{"formula": "In7P3As4", "sg": "R3, rhombohedral", "case": "Si(P) defect, 1 out of 6", "xc": "GGA-PBEsol", "remark": "doubtful", "net spin moment of the cell [μB]": 0.152, "largest spin moment on one atom [μB]": 0.021}